Tricarbonyl(trimethylenemethane)ruthenium adsorbed on a full inhibitor layer of butylphosphonic acid (bound by BuPO3H2 + OH* → PC4H10O3* + H2O; 0.7 per nm²) on methylated amorphous SiO2 (a model of SiOCH), with 2.8 Si-CH3 and 1.4 OH per nm² (1.45 nm² cell, gas at 10 Pa) was studied in transition-state theory on rev-vdW-DF2//r²SCAN+rVV10 (remark: not checked against measurements; one patch of a glass that a learned potential made; the slab may have a lower form; with estimated vibrations), where its base-10 logarithm of the equilibrium fractional coverage of the intact adsorbate at 250 °C, without reactions equals -9.5.
A Ga atom (bonded to 4 O; 3.99 Å from the defect) at interstitial H (charge -1; as H on metal; nearest metals Ga at 1.8 Å, In at 2.0 Å, Zn at 2.3 Å, Ga at 2.9 Å and In at 3.2 Å) in InGaZnO4 in the amorphous state was studied in HSE06 on r²SCAN geometries (remark: such values missed their lab check; a learned potential made the glass; usually not the lowest form at this charge; includes a lasting rearrangement of the glass), where its quadrupole interaction constant C_Q of the ⁷¹Ga nucleus equals -14.3 MHz.
Lu-doped rocksalt AlN with 33.3% of the cation sites substituted (fully relaxed, single Al32Lu16N48 SQS) was studied in DFT-r2SCAN (remark: the same calculation in r2SCAN+rVV10 missed its lab check), where its total energy difference with respect to the wurtzite phase equals 297.7 meV per formula unit.
Within r²SCAN-D4//ωB97X-D3(BJ), an intermediate of the gas-phase abstraction RhCl3 + CH3 → RhCl2 + CH3Cl (doublet, with both the old and the new bonds) (remark: not checked against measurements; a ground state's spin is unsure) is found to have a ΔH(298 K) relative to separated reactants of -158.8 kJ mol⁻¹.
Within LDA on r²SCAN+rVV10 geometries, a freestanding HfO2 membrane with (110) faces and 8 cation layers, derived from the cubic Fm-3m polymorph (adsorbate density 2 H2O/36 Å² on each face) (remark: the same calculation in r2SCAN+rVV10 missed its lab check; the film left that phase as it relaxed, and what it became depends on the search; rough, as the bare film leaves this phase) is found to have an energy of adsorption on the initially bare film, per H2O (negative when energetically favoured) of -2.216 eV.
Fe at the B position in zinc-blende BN (q = +1, without phonon-carrier scattering) was studied in HSE06 (partly with r²SCAN force constants) + T-matrix and Boltzmann transport (remark: the same calculation in r2SCAN missed its lab check on dopants that give free carriers; the defect's scattering is probably a little low; from a small supercell, whose images affect the defect strongly), where its critical defect concentration for a 10% drop in κ_L at 300 K equals 3.2e+18 per cm³ and its critical defect concentration for a 50% drop in κ_L at 300 K equals 7e+19 per cm³.
the transformation of Si(NH2)(OSiH3)2(NHSiH3) plus H2O into SiH3(NH2) plus Si(OH)(NH2)(OSiH3)2 under aqueous conditions (solutes in molecular (undissociated) form, 1 M in pure water, implicit solvation only) was studied in LC-ωPBE-D3(BJ)/SMD//B3LYP-D4 (remark: checked against only a few measurements), where its reaction free energy at 25 °C equals -27.2 kJ mol⁻¹.
Within DFT-PBEsol, cerium-doped HfO2, antipolar orthorhombic phase (Pbca), dopant concentration 25% of cation sites (fully relaxed, single Hf24Ce8O64 SQS) (remark: not checked against measurements) is found to have a total energy difference with respect to the polar Pca2_1 polymorph of 0.0 meV per formula unit.